First-principles data

* CH₃N/W(110) adsorption system: r2SCAN+rVV10//rev-vdW-DF2 (remark: the same calculation in rev-vdW-DF2 missed its lab check) formation energy (gas-phase references: CH₄, NH₃, H₂) -0.83 eV